Computed values

ScBeSi (P63/mmc) | r²SCAN+rVV10 | E_f -0.64 eV per atom
Ho6WN6F6 (R-3) | DFT (r2SCAN) | V/N 14.4 Å³/atom
AgTaTeO6 (Imma) | DFT (r2SCAN) | bulk modulus B0 137 GPa
InSiAsO6 (P2/m), temperature: 300 | DFT (r2SCAN) | lattice thermal conductivity along the c axis at 300 K (BTE, r2SCAN) 17.47 W/m·K